First-principles data

formula, space group, case, functional, remark, surface energy per unit area [J/m²]
(210)-oriented barium aluminum tantalate surface, No. 225, -, r²SCAN, -, 1.35
(10-12)-oriented DyBeSi surface, No. 194, -, r²SCAN, -, 1.56
(100)-oriented antiperovskite La3AlN surface, -, -, r²SCAN+rVV10, -, 1.01
(001)-oriented ordered LaCoGe0.5Si0.5 surface, No. 129, spin polarisation off, r²SCAN, -, 0.38
(100)-oriented La3InB surface, No. 221, -, GGA-PBE, -, 0.67
(001)-oriented Hf2Au surface, No. 139, -, r²SCAN+rVV10, -, 1.90
(0001)-oriented CaNiAl4Si2 surface, No. 164, "alternative termination, non-spin-polarized", r²SCAN, -, 1.21
TlCd2Cl7, R-3m, (0001) surface, r²SCAN+rVV10, -, 0.14
(112)-oriented AcRuGe surface, No. 109, -, r²SCAN, -, 0.89
(101)-oriented BaThRu4B4 surface, No. 22, -, r²SCAN, -, 1.45
(001)-oriented BaIr2Al2 surface, No. 129, -, r²SCAN, -, 0.18
(001)-oriented BaBe4Si3 surface, No. 123, -, r²SCAN, perhaps lowered by a distortion, 0.65
Hf3Os, Pm-3m, "(110) surface, another cut", GGA-PBE, perhaps lowered by a distortion, 1.68
KLa3P2Te2, R-3m, "(0001) surface, another cut", r²SCAN+rVV10, may be polar, 0.92
ThPd2Al3, P6/mmm, (11-21) surface, r²SCAN+rVV10, -, 1.88
(100)-oriented Hf2Ga3 surface, No. 43, -, r²SCAN, -, 1.66